Compound, Space group, Functional, Result
Sc3RuGa2AlGe2, Amm2, DFT (r2SCAN), Ge 4p orbital occupancy per atom 3.2; occupied Ge 4p band center relative to the Fermi level -3.20 eV
Mo2Pd3Pt, Pmm2, DFT (r2SCAN), Mo 4d orbital occupancy per atom 5.1; occupied Mo 4d band center relative to the Fermi level -2.84 eV; Pd 4d orbital occupancy per atom 9.2; occupied Pd 4d band center relative to the Fermi level -3.63 eV; Pt 5d orbital occupancy per atom 8.8; occupied Pt 5d band center relative to the Fermi level -4.08 eV
Cs3UCl6, P21/c, r2SCAN+U, Cs 5p orbital occupancy per atom 6.0; centroid of the occupied Cs 5p PDOS (E_VBM = 0) -9.16 eV; U 6d orbital occupancy per atom 1.7; U 5f orbital occupancy per atom 3.2; centroid of the occupied U 5f PDOS (E_VBM = 0) -0.07 eV; Cl 3p orbital occupancy per atom 5.6
La2Rh3PtSn4, P-4m2, DFT (r2SCAN), Pt 5d orbital occupancy per atom 9.0; occupied Pt 5d band center relative to the Fermi level -3.53 eV; Sn 5s orbital occupancy per atom 1.3; occupied Sn 5s band center relative to the Fermi level -7.89 eV; Sn 5p orbital occupancy per atom 2.6; occupied Sn 5p band center relative to the Fermi level -3.09 eV